Computed values

compound, case, functional, remark, Al 2p3/2 BE shift from the substrate signal [eV]
bare (0001) surface of α-Al2O3, "surface Al atom (bonded to 3 O, and to S of the adsorbate; 0.6 Å above the adsorbate-free surface's top heavy atom) beside reacted H2S (split into SH (on Al) and H (on O)), at a coverage of 0.73/nm²", PBEsol ΔSCF on r²SCAN+rVV10 geometries, "its lab check passed, but had no case like this; other products may be lower", -0.19